Computed values

pristine (001) facet of C54-type TiSi2, surface Si atom (bonded to H, Si and 4 Ti; level with the adsorbate-free surface's top heavy atom) beside reacted H2S (split into SH (on Si and Ti) and H (on Si and Ti)), coverage 0.64 per nm² by r2SCAN ΔSCF on r2SCAN+rVV10 geometries (remark: its lab check passed, but had no case like this; the thin slab distorts; the surface is metastable, as it has a lower form; other products may be lower) => core-level Si 2p3/2 binding energy (from the Fermi level, calibrated to one measured line) 99.51 eV, core-level Si 2p3/2 binding-energy shift (relative to the substrate's own line) 0.53 eV, initial-state part of the Si 2p3/2 shift (relative to the substrate's own line) 0.64 eV, final-state (screening) part of the Si 2p3/2 shift (relative to the substrate's own line) -0.11 eV
dried non-crystalline SiO2 with strained, surface-exposed Si and free OH at an areal density of 1.4 nm⁻², surface Si atom (bonded to 4 O, and to C of the adsorbate; 1.5 Å below the adsorbate-free surface's top heavy atom) beside intact adsorbed 1,3-dimethylimidazol-2-ylidene, coverage 0.69 per nm² by r2SCAN ΔSCF on r2SCAN+rVV10 geometries (remark: its lab check passed, but had no case like this; one small patch, and a learned potential made the glass; the surface is metastable, as it has a lower form) => core-level Si 2p3/2 binding energy (from the vacuum level of the adsorbate-free surface, calibrated to one measured line) 108.68 eV, core-level Si 2p3/2 binding-energy shift (relative to the substrate's own line) -0.13 eV, initial-state part of the Si 2p3/2 shift (relative to the substrate's own line) 0.26 eV, final-state (screening) part of the Si 2p3/2 shift (relative to the substrate's own line) -0.39 eV